Sn3ZrS3Se5 in P3m1, trigonal by r2SCAN+rVV10 → formation energy -0.79 eV/atom
HgMn4STe4 in R3m, rhombohedral by MACE-MPA-0 (machine-learned potential) (remark: not the ground state) → bulk modulus 38 GPa
Ag2HgBr2I2 in P1 by PET-OMat-S (machine-learned potential) → shear modulus (Hill average) 4.71 GPa, Young's modulus (Hill average) 12.31 GPa, Poisson's ratio (Hill average) 0.307, longitudinal speed of sound in a polycrystal 1.788 km/s, transverse speed of sound in a polycrystal 0.943 km/s, elastic Debye temperature 94.06 K
Hg2Cd4S3TeSe2 in Cm, monoclinic by evGW0@r2SCAN → calculated band gap 0.79 eV
TiSn2S3Se3 in P3m1, trigonal by optPBE-vdW → volume 24.6 Å³/atom
ammonium bromide in Imm2, orthorhombic by r2SCAN+D3(BJ)-ATM → lowest optical phonon at the zone centre (negative if imaginary) -109.4 cm⁻¹, mean electronic relative permittivity 2.542, long-wavelength refractive index (mean over directions) 1.594; vs observed: NH4Br (solid, Pm-3m): electronic permittivity = 2.9, refractive index = 1.711 (single crystal, at 589.3 nm, 300 K)
Cd4SSe2Te in P-4m2 by PBEsol → lowest optical phonon at the zone centre (negative if imaginary) 27.91 cm⁻¹
TaHfCN in Pmma, orthorhombic by PET-MAD-S 1.6 (machine-learned potential) → volume 11.4 Å³/atom